The (100) face of Ta-Co compound TaCo<sub>3</sub> in I4/mmm, no. 139 (film 5.4 angstroms in thickness) was studied in r2SCAN, where its γ<sub>surf</sub> equals 2.78 J/m^2.